DFT results

Crystal  System  Theory  E_vac − EF [eV]
Hf4TiC5  (100) surface slab, film thickness ~7 Å, {310}-oriented with respect to the parent cubic axes, Si in place of the outermost C  PBEsol  3.89